Calculated properties

B1 strontium sulfide, (110) facet, 12.7 Å slab by SCAN => valence band maximum below the vacuum level 4.29 eV